When the carbon–vacancy complex (C(B)–Vac(B)) in zinc blende BN (charge +1, spin 3/2, about Cs symmetry, nucleus: B with 4 N at 1.53 to 1.57 Å, 3.08 Å from the atom with the most spin, mean of 2 alike) is calculated with PBEsol on HSE06 geometries, the isotropic ¹¹B hyperfine coupling constant is -4.41 MHz, the axial part b of the boron-11 hyperfine tensor (where A∥ = a + 2b) is 0.92 MHz and the net spin within the atom's Voronoi cell is 0.001 electrons.